interstitial H in amorphous In-Al-Zn-O with an In:Al:Zn atomic ratio of 3:1:2, sample of 18 electron-trapping sites, Fermi energy at the conduction band edge / DFT-r2SCAN (remark: a learned potential made the glass; not checked against measurements) / fraction of sites for which q = +1 is the stable charge state: 100 %